First-principles data

PBE+D3(BJ) gives a sheet of GaTeCl (space group Pnnm) (1 layer) an electron effective mass of 0.31 electron masses.
PBE gives Al$_{3}$GaIn$_{2}$P$_{3}$N$_{3}$ (space group Cm, #8) an electron effective mass of 0.15 electron masses.
r²SCAN+D3(BJ) predicts that In$_{4}$Te$_{2}$SeS (space group Cm, #8) has an electron effective mass of 0.12 electron masses.
PBEsol gives SnMg$_{2}$GeO$_{6}$ (space group R3, #146) an electron effective mass of 0.32 electron masses.
r2SCAN gives GeSn2SiO8 (space group P2/m) an electron effective mass of 0.26 electron masses.
r²SCAN+rVV10 predicts that a two-dimensional structure of Bi$_{2}$Te$_{3}$ (space group R$\bar{3}$m, #166) (3 layers thick) has an electron effective mass of 0.10 electron masses.
LDA gives a two-dimensional structure of MoWS$_{2}$Se$_{2}$ (space group Pm, #6) (1-layer) (remark: doubtful) an electron effective mass of 0.49 electron masses.
PBEsol+D3(BJ) gives CsAsF$_{6}$ (space group R$\bar{3}$, #148) an electron effective mass of 0.87 electron masses.
PBEsol+D3 gives GaInS$_{2}$ (space group P$\bar{3}$m1, #164) an electron effective mass of 0.17 electron masses.
PBEsol predicts that InAl$_{3}$GaSb$_{5}$ (space group Cm, #8) has an electron effective mass of 0.05 electron masses.
optB88-vdW gives a sheet of HfSn2Se6 (space group C2/m) (2 layers) an electron effective mass of 0.79 electron masses.
PBE+D3(BJ) gives InGa3Se4 (space group Cm) an electron effective mass of 0.09 electron masses.
mBJ predicts that LuYO$_{3}$ (space group R3c, #161) has an electron effective mass of 2.00 electron masses.
PBE+D3(BJ) gives SnCdGe$_{2}$O$_{7}$ (space group C2, #5) an electron effective mass of 0.23 electron masses.
LAK gives LuVSe4 (space group I41/amd) an electron effective mass of 0.57 electron masses.
PBE gives Mg$_{2}$SiGeO$_{6}$ (space group Cm, #8) an electron effective mass of 0.37 electron masses.